Computed values

HSE06 hybrid DFT run on SnPbGe2CSi3 (Pm) (remark: doubtful: the cell and its end members may not have kept one structure) finished: energy of mixing from SnPbGe3Si3 and SnPbC3Si3 in the Pm structure = 104.1 meV/atom